| Formula | System | Functional | Remark | Initial-state O 1s binding energy relative to the average for oxygen in the defect-free film [eV] | O 1s binding energy shift in the initial-state approximation, relative to the same atom without the defect [eV] |
|---|---|---|---|---|---|
| glassy InGaZnO4 | O atom (bonded to 2 In and 1 Ga; 3.91 Å from the defect) at interstitial H (charge -1; as H on metal; nearest metals In at 1.8 Å, Zn at 2.0 Å, Ga at 2.9 Å, Ga at 3.0 Å and Ga at 3.2 Å) | r²SCAN | not checked against measurements; a learned potential made the glass; usually not the lowest form at this charge; includes a lasting rearrangement of the glass; without the cell's charged background, about 0.2 eV higher per unit of positive charge; with the core hole its sign may differ | -0.42 | 0.10 |
| amorphous In-Ga-Zn-O (In:Ga:Zn = 1:1:2) | O atom (bonded to 1 Ga and 2 Zn; 3.70 Å from the defect) at an O vacancy (charge +2; the missing O was bonded to 1 In, 1 Ga and 2 Zn; nearest metals Zn at 2.4 Å, Zn at 2.4 Å, Ga at 2.6 Å, Zn at 3.3 Å and Ga at 3.4 Å) | r²SCAN | not checked against measurements; a learned potential made the glass; includes a lasting rearrangement of the glass; without the cell's charged background, about 0.2 eV higher per unit of positive charge; with the core hole its sign may differ | 0.04 | 0.12 |
| amorphous In-Ga-Zn oxide (In:Ga:Zn = 1:3:6) | O atom (bonded to 1 In and 2 Zn; 2.99 Å from the defect) at an O vacancy (charge 0; the missing O was bonded to 1 In, 2 Ga and 1 Zn; nearest metals Ga at 1.7 Å, Ga at 1.7 Å, Zn at 1.8 Å, In at 2.7 Å and Ga at 3.2 Å) | r²SCAN | not checked against measurements; a learned potential made the glass; with the core hole its sign may differ | -0.55 | 0.12 |
| amorphous In-Ga mixed oxide with a molar In-to-Ga ratio of 1:1 | O atom (bonded to 1 In and 2 Ga; to 2 In and 2 Ga without the defect; 2.55 Å from the defect) at an O vacancy holding one H (charge -1; as H on metal; the missing O was bonded to 1 In and 2 Ga; nearest metals In at 1.5 Å, Ga at 1.7 Å, Ga at 2.7 Å, Ga at 3.5 Å and In at 3.7 Å) | r²SCAN | not checked against measurements; a learned potential made the glass; metals trap two of the electrons, and in HSE06 such forms are almost never as stable as charge +1; without the cell's charged background, about 0.2 eV higher per unit of positive charge; with the core hole its sign may differ | -0.19 | -0.29 |